DFT results

Q: What does DFT (r2SCAN) give for the (101) facet of Sr2Zn3In5 in Ibam?
A: The work function is 3.8 eV.

Task: estimate the hybrid DFT (HSE06) result for GdHfTaO6 in Pna21.
Answer: theoretical least direct gap 5.99 eV

Q: What does r2SCAN+U+rVV10 give for K2Pd2V2OS7 in P2_1?
A: The density is 3.16 g/cm³.

Q: What does r2SCAN+rVV10 give for Pd5Pt3As16 in R-3?
A: The net moment is 0.0 μB per atom.

Task: estimate the DFT (r2SCAN) result for Rb2Zn3Sn2S8 in Cccm.
Answer: volume 30 Å³ per atom

Task: estimate the r2SCAN+rVV10 result for ordered Mg0.25Hg0.75S in P-43m.
Answer: energy of formation -0.6 eV per atom

Q: What does DFT (r2SCAN) give for calcium orthotellurate in P-31c?
A: The energy of formation is -2.6 eV per atom.

Task: estimate the DFT (r2SCAN) result for SrAl3Si in P4/nmm.
Answer: density 3.07 g/cm³, energy above competing phases 49 meV/atom, cohesive energy 3.71 eV/atom and states at Fermi level 0.33 per eV per atom

Task: estimate the DFT (r2SCAN) result for strontium pyroantimonate in Fd-3m.
Answer: bulk modulus 147 GPa

Task: estimate the DD-RSH-CAM with spin-orbit coupling result for Sn3O4F4 in P-4m2.
Answer: theoretical band gap 5.8 eV

Q: What does DFT (r2SCAN) give for NiRh2O6 in P42/mnm?
A: The net moment is 0.2 μB per atom.

Task: estimate the DFT (r2SCAN) result for TlGaO2 in R-3m.
Answer: energy of formation -1.4 eV per atom